1. La4PdSeSO (P-1, no. 2): MACE-MPA-0 (machine-learned potential) ΔHf -1.84 eV per atom
2. Sr2PbSnO6 (P2_1/c, no. 14), Vac(Sn)^0 defect, 40-atom simulation cell: r2SCAN+rVV10 total magnetization of the cell 4 μB, highest spin moment of any atom 0.664 μB
3. ScTaFe4 (F-43m, no. 216), Nb(Ta) defect, 1-in-4 replacement: HISS mean density of states in a window of roughly ±0.4 eV centred on EF 0.286 states/eV per atom, spin polarization around the Fermi energy 68.57 %, total magnetization of the cell 32 μB, highest spin moment of any atom 3.026 μB
4. Y2ZrP3 (100) surface (I4/mmm, no. 139), film thickness 7.7 Å: HSE06 (remark: doubtful: it includes the strain energy of another functional's geometry) γ_surf 1.52 J m-2
5. RbCaCl3 (rubidium calcium trichloride) (R3c, no. 161), Rb(Ca)^0 defect, 40-atom simulation cell: HSE06 theoretical largest gap near EF 6.255 eV, theoretical gap between the highest occupied and lowest unoccupied levels 0.103 eV, total magnetization of the cell 1 μB, highest spin moment of any atom 0.119 μB
6. Ge4S2SeTe (11-20) surface (R3m, no. 160), film thickness 7.8 Å: HSE06 theoretical Eg^dir 1.630 eV
7. CdCN2 (R-3m), (10-10) surface, 4.1 Å film: LDA WF 5.45 eV
8. triclinic niobium trisulphide, W(Nb) defect (site 2 of 2), 1-in-8 replacement: r2SCAN+D3(BJ) lattice parameter along the a axis 4.948 Å, cell length b 6.724 Å, cell parameter along the c axis 9.083 Å, average distance from the dopant site to its 8 nearest neighbors 2.516 Å, ΔV_atom/V_atom -1.526 %
9. Na2AuCoO4 (Amm2, no. 38), Vac(Co)^0 defect, 32-atom simulation cell: r2SCAN+rVV10 (remark: not the ground state) total magnetization of the cell 9 μB, highest spin moment of any atom 1.926 μB
10. Be2Hf (11-20) surface (P6/mmm, no. 191), film thickness 7.5 Å: MS0 mean density of states in a window of roughly ±0.2 eV centred on EF 0.925 states/eV per atom
11. Rb2Ag4S3 (C2/m, no. 12), Se(S) defect (site 2 of 3), 1-in-12 replacement: PBEsol+D3(BJ) (remark: doubtful: it includes the strain energy of another functional's geometry) substitution energy E_sub 0.27 eV
12. Ag2GaAl4 (11-20) surface (R-3m, no. 166), film thickness 7.5 Å: LDA WF 4.41 eV
13. Sc6Sn2O (Fm-3m, no. 225): HSE06 theoretical energy band gap 0.00 eV
14. Au3InSb2 (I4/mmm), (110) surface, 11.2 Å film: r2SCAN γ_surf 0.46 J m-2
15. Rb2CaSn2Se4 (C2/m, no. 12): mBEEF (remark: doubtful: it includes the strain energy of another functional's geometry) ΔHf -1.15 eV per atom
16. vacancy-ordered double perovskite Cs2HfBr6 (Fm-3m): r2SCAN+rVV10+SOC cell volume per atom 34.6 A^3/atom